Pt2MnGe (Cmcm) / DFT (r2SCAN) / E_f: -0.5 eV atom⁻¹
tetragonal Ti5MoSn2 (No. 139) / DFT (r2SCAN) / 3d-projected electron count per Ti site in the occupied bands: 2.9 / centroid of the occupied Ti 3d PDOS (E_F = 0): -1.40 eV / 4d-projected electron count per Mo site in the occupied bands: 5.5 / centroid of the occupied Mo 4d PDOS (E_F = 0): -1.79 eV / 5s-projected electron count per Sn site in the occupied bands: 1.4 / centroid of the occupied Sn 5s PDOS (E_F = 0): -8.20 eV
triclinic C19H24N4O2 (No. 1) / r2SCAN+rVV10 / H–N nearest-neighbor distance: 1.02 Å / C–H nearest-neighbor distance: 1.08 Å / C–O nearest-neighbor distance: 1.25 Å / C–C nearest-neighbor distance: 1.39 Å
tetragonal Sr2Bi (No. 139) / r2SCAN+rVV10 / calculated band-gap energy (incl. SOC): 0.00 eV
triclinic KPuSn2F8 (No. 2) / DFT (r2SCAN) / Sn–F nearest-neighbor distance: 2.05 Å / Pu–F nearest-neighbor distance: 2.21 Å / K–F nearest-neighbor distance: 2.61 Å
La3P2Te (Immm) / r2SCAN+rVV10 / DOS at the Fermi level (SOC included): 0.32 per eV per atom
orthorhombic Sr4Pd3Au (No. 25) / DFT (r2SCAN) / bare intraband plasma frequency ħω_p: 3.31 eV / smallest eigenvalue of the unscreened plasma frequency tensor: 3.08 eV / energy of the lowest plasmon mode: 6.27 eV / quasi-static Q_LSPR (−ε_1/ε_2) at 633 nm: 0.10 / total solar absorptance of an opaque surface: 50 % / T_vis of a 10 nm film: 38 %
Nb5Cr4Ru (P4/mmm) / r2SCAN with spin–orbit coupling / magnetic anisotropy energy density: -0.086 MJ/m³ / E_MCA: -0.020 meV per magnetic atom / spin magnetisation: 0.16 T
Fe2NiB (I-4) / DFT (r2SCAN) / 3d-projected electron count per Fe site in the occupied bands: 6.7 / centroid of the occupied Fe 3d PDOS (E_F = 0): -3.01 eV / 3d-projected electron count per Ni site in the occupied bands: 8.8 / centroid of the occupied Ni 3d PDOS (E_F = 0): -2.68 eV / 2p-projected electron count per B site in the occupied bands: 2.9 / centroid of the occupied B 2p PDOS (E_F = 0): -4.58 eV
CaSnWO6 (P-31c) / hybrid DFT (HSE06) / calculated energy gap: 4.1 eV
LiYAuGa (F-43m) / r2SCAN shifted to the HSE06 gap / optical absorption coefficient for vertical transitions at a wavelength of 589 nm: 65 per μm / ideal solar cell efficiency for a 0.5 μm thick absorber with direct absorption only: 4.7 %
DyRh3B2 (P6/mmm) / DFT (r2SCAN) / volume-specific absorption cross-section σ_abs/V of a small sphere in H₂O (400–700 nm): 18 μm²/μm³ / volume-specific absorption cross-section σ_abs/V of a small sphere in H₂O (700–1350 nm): 3.7 μm²/μm³
monoclinic RbTl2ScF6 (No. 14) / r2SCAN shifted to the HSE06 gap / direct optical absorption onset E_onset at 1 μm⁻¹: 5.84 eV / calculated offset of the absorption onset above the band gap: 0.10 eV / direct optical absorption onset E_onset at 10 μm⁻¹: 6.01 eV / optical absorption coefficient for vertical transitions at a wavelength of 589 nm: 0.00 per μm / ideal solar cell efficiency for a 0.5 μm thick absorber with direct absorption only: 0.0 %
ScPaSe4 (C2/m) / r2SCAN+rVV10 / average Bader charge of Sc: 1.80 e / average Bader charge of Pa: 2.16 e / average Bader charge of Se: -0.99 e
hexagonal EuMg2Cu9 (No. 194) / DFT (r2SCAN) / logarithmic derivative of the magnetic moment with respect to volume: 0.01 / bulk modulus B: 103 GPa
orthorhombic Sr2Cu3Ga (No. 69) / DFT (r2SCAN) / Cu–Cu nearest-neighbor distance: 2.44 Å / Cu–Ga nearest-neighbor distance: 2.44 Å / Sr–Cu nearest-neighbor distance: 3.26 Å
orthorhombic La3YSb2 (No. 71) / r2SCAN+rVV10 / average Bader charge of La: 1.00 e / average Bader charge of Y: 0.87 e / average Bader charge of Sb: -1.93 e
orthorhombic MoNi4Cu2 (No. 65) / DFT (r2SCAN) / average Bader charge of Mo: 0.61 e / average Bader charge of Ni: -0.15 e / average Bader charge of Cu: 0.00 e
monoclinic La4NiAg (No. 11) / DFT (r2SCAN) (remark: metallic, and in good metals electrons carry most of the heat) / ratio of bulk modulus to shear modulus: 2.36 / P-wave velocity V_P: 2.81 km/s / shear wave velocity: 1.46 km/s / Debye-averaged speed of sound: 1.63 km/s / Debye temperature (Θ_D): 156 K / κ_ph,min: 0.33 W/(m K)
monoclinic ScPuCl6 (No. 12) / r2SCAN+rVV10 / E_hull: 70 meV atom⁻¹ / cohesive energy: 4.42 eV atom⁻¹ / density: 3.82 g/cm³ / formation energy with SOC: -2.430 eV atom⁻¹
Sc5IrPt2In2 (P4/mbm) / DFT (r2SCAN) / principal EFG component V_zz at the In site: -4.96 ×10²¹ V/m² / In quadrupolar asymmetry parameter η_Q: 0.05 / modulus of the indium nuclear quadrupole coupling e²Qq/h: 92.6 MHz / highest zero-field quadrupole resonance frequency of the In nuclei: 15.4 MHz
tetragonal ScPd2Sb (No. 139) / DFT (r2SCAN) / reflectivity (450 nm): 50 % / reflectivity (550 nm): 55 % / reflectivity (633 nm): 57 % / reflectivity (650 nm): 57 %
monoclinic BaZr(AsO4)2 (No. 12) / r2SCAN with spin–orbit coupling / spin splitting of the valence band: 0.00 meV / valence-band spin-splitting constant: 0.00 eV Å / conduction-band spin splitting Δ_c: 0.00 meV / conduction-band spin-splitting coefficient α: 0.00 eV Å
cubic V6WCo (No. 200) / DFT (r2SCAN) / average volume of vanadium atoms by Bader partitioning: 11.3 Å^3 / average volume of tungsten atoms by Bader partitioning: 21.6 Å^3 / average volume of cobalt atoms by Bader partitioning: 16.7 Å^3